Computed values

Calculations on rhombohedral CaSc2ZrO6 (R32) with PBE yield a hole effective mass (harmonic mean over directions) of 0.812 m_0. With PBE, we obtain for rhombohedral GaAlAsBi (R3m) (+1% (11-20) biaxial strain, out-of-plane dimension fixed) a DOS near E_F (about ±0.2 eV) of 0.102 states/eV per atom, a strain energy of 1.792 meV per atom and a ⟨σ_∥⟩ (tension positive) of 1.046 GPa. Calculations on orthorhombic Sn2ZrTiO6 (Pmm2) (+3% strain along [010], no Poisson relaxation) with r2SCAN (remark: doubtful) yield a hole effective mass (harmonic mean over directions) of 0.550 m_0. Calculations on rhombohedral NaTiNBr (R3m) with PBEsol yield a magnetic moment of 0.24 Bohr magnetons per atom. With LDA, we obtain for tetragonal Pt2In3Ga (P-4m2) ([100] axis strained uniaxially by +2%) a DOS near E_F (about ±0.2 eV) of 0.385 states/eV per atom, a strain energy of 1.057 meV per atom and a uniaxial tensile stress (negative in compression) of 1.162 GPa. With PBE, we obtain for tetragonal MgSnZn2O4 (P-42m) (under an applied pressure of 8 GPa) a min. optical phonon freq. at Γ (imag. as negative) of 87.62 cm-1. Calculations on a sheet of VSnSe4 with PBE (remark: doubtful: it includes the strain energy of another functional's geometry) yield an enthalpy of formation of -0.44 eV per atom. Calculations on orthorhombic RbLiTa2O6 (Amm2) (at the lattice parameters of KLiTa2O6) with HSE06@PBE yield a calculated band gap of 4.22 eV. With PET-OMat-S (machine-learned potential), we obtain for TiMoC (I-4m2) (-0.5% biaxial strain in the (001) plane) a V/N of 12.9 A^3/atom. Calculations on monoclinic Pb4SSeTe2 (Pm) with rev-vdW-DF2 yield an enthalpy of formation of -0.47 eV per atom. With PBE, we obtain for beta-Ge3N4 (P63/m) a calculated band gap of 1.58 eV. Calculations on orthorhombic W2MoO9 (Cmmm) (+2.4% (001) biaxial strain) with PBEsol yield a ⟨σ_∥⟩ (tension positive) of 10.06 GPa. With PBE, we obtain for a two-dimensional structure of MoSnS4 a work function of 5.67 eV. With PBEsol, we obtain for rhombohedral RuAl2B6 (R-3m) a calculated band gap of 0.00 eV. Calculations on rhombohedral LaCeH6 (R-3m) with PET-OMat-S (machine-learned potential) yield an incompressibility of 71 GPa. Calculations on trigonal Ta2Nb2CN3 (P3m1) with SCAN (remark: doubtful: it includes the strain energy of another functional's geometry) yield an enthalpy of formation of -1.10 eV per atom.